Formula & System & Functional & Remark & Cl 2p3/2 core-level binding energy (CLBE, from the surface's pre-adsorption vacuum level, aligned to one measured peak) [eV] \\
\hline
OH-terminated m-HfO2(-111) (terminal OH: 2.3 nm⁻², bridging OH: 2.3 nm⁻²) & Cl atom (bonded to Ga, and to Hf of the surface; one of 2 alike) of intact adsorbed GaCl3, surface coverage 0.76 nm⁻² & PBEsol ΔSCF on r2SCAN+rVV10 geometries & its lab check passed, but had no case like this & 204.28 \\